Sc3InAlN5 (scandium indium aluminum nitride) (space group Cm), biaxial ε_∥ = +2.4%, (100) plane by DFT-PBE → calculated direct gap E_g,dir 1.331 eV
CSiO4 (space group P-6m2) by MACE-MPA-0 (machine-learned potential) (remark: without LO-TO splitting) → highest-frequency Γ mode without LO–TO splitting 1308 1/cm
Ba2SrTi3O9 (barium strontium titanium oxide) (space group Cmm2), biaxial ε_∥ = -1.2%, (010) plane by rigid-ion Morse (force field) (remark: doubtful) → strain-induced change in total energy 4.029 meV per atom, average in-plane normal stress (+ tensile, − compressive) -4.359 GPa
Co4GeTi (space group P-6m2), at 10 GPa by SevenNet-l3i5 (machine-learned potential) → atomic volume 11 Å^3/atom
W2MoReS8 (tungsten molybdenum rhenium sulfide) (space group P-6m2), under +4.5% shear between [1-100] and [0001] by DFT (LDA) → calculated energy band gap 0.0 eV
Sn3S5Se (space group P3m1), +0.75% biaxial strain in the (0001) plane by PET-MAD-S 1.6+D3(BJ) (machine-learned potential) → strain-induced change in total energy 1.300 meV per atom, average in-plane normal stress (+ tensile, − compressive) 1.171 GPa
Ti3GeO8 (space group Cmmm), biaxial ε_∥ = +1.2%, (010) plane by DFT-PBE → lattice constant a 6.586 Å, cell length b 6.493 Å, cell parameter along the c axis 5.987 Å, mass density 4.465 g/cm3, nearest-neighbor distance averaged over all atoms 1.952 Å, distance from germanium to the closest atom in its first coordination shell 1.919 Å
cubic CaTiO3, Cmmm symmetry prior to relaxation by r2SCANh → calculated energy band gap 3.2 eV; vs observed: CaTiO3 (Pnma): band gap = 3.5 eV (approximate value)
PbSrF4 (lead strontium fluoride) (space group R-3m) by DFT-PBEsol → wavenumber of the lowest-lying optical phonon at the Brillouin zone centre (negative if imaginary) 67.34 1/cm, average high-frequency dielectric constant 2.835, zero-frequency electronic refractive index (directional average) 1.684, Δn (n_e − n_o) -0.015
Mo3SnS5Se3 (space group P3m1) by optB88-vdW → atomic volume 21 Å^3/atom
Mg2GeSiO6 (space group R3) by HSE06@PBE → calculated energy band gap 6.2 eV
Hf3TiN4 (space group Pm-3m), -1.5% biaxial strain in the (001) plane by DFT-r2SCAN → atomic volume 11 Å^3/atom
Sr4Bi2PN (space group Amm2) by DFT-PBEsol (remark: doubtful) → D(E) averaged from about 0.2 eV below to about 0.2 eV above E_F 0.308 states/eV per atom
rocksalt AlP by LDA (VWN) → D(E) averaged from about 0.2 eV below to about 0.2 eV above E_F 0.345 states/eV per atom, mean magnitude of the group velocity on the Fermi surface 6.554 10⁵ m/s
CaF2 (space group P42/mnm) by PBE+D3(BJ) → calculated energy band gap 6.8 eV; vs observed: CaF2 (Fm-3m): band gap = 12.0 eV (approximate value)
BaSrZr2O6 (space group Amm2), -0.5% uniaxial strain along [001] by DFT-PBEsol → strain-induced change in total energy 0.260 meV per atom, uniaxial tensile stress (negative in compression) -1.013 GPa
TiNbO4 (space group I-4m2) by DFT-r2SCAN → D(E) averaged from about 0.2 eV below to about 0.2 eV above E_F 0.440 states/eV per atom, spin polarisation in the vicinity of the Fermi level 77.11 %, maximum local spin moment 0.487 Bohr magnetons
Cs3MgBr5 (cesium magnesium bromide) (space group I4/mcm) by DFT (LDA) → heat of formation -2.0 eV atom⁻¹
GaAlAs2 (gallium aluminum arsenide) (space group P3m1), biaxial ε_∥ = +0.75%, (0001) plane by GFN1-xTB (tight binding) → atomic volume 23 Å^3/atom
CaRu2ZrO6 (space group R32), at 10 GPa by DFT-PBEsol → lattice constant a 5.569 Å, cell parameter along the c axis 11.55 Å, mass density 6.897 g/cm3, nearest-neighbor distance averaged over all atoms 2.010 Å, distance from calcium to the closest atom in its first coordination shell 2.172 Å, distance from Ca to its farthest first-shell neighbor 2.172 Å
CuAlCr4S8 (copper aluminum chromium sulfide) (space group F-43m), under uniaxial strain of +2% in the [111] direction by SevenNet-0 (machine-learned potential) → strain-induced change in total energy 2.136 meV per atom, uniaxial tensile stress (negative in compression) 1.971 GPa
Nb2Se5 (niobium selenide) (space group I4/mmm), P = 4 GPa by SevenNet-0 (machine-learned potential) → atomic volume 37 Å^3/atom
D022 VAl3 (space group I4/mmm) by PET-MAD-S 1.6 (machine-learned potential) (remark: without LO-TO splitting) → highest-frequency Γ mode without LO–TO splitting 402 1/cm
K2TeOF4 (space group Cmcm), P = 4.5 GPa by r2SCAN+D3(BJ) → calculated energy band gap 5.2 eV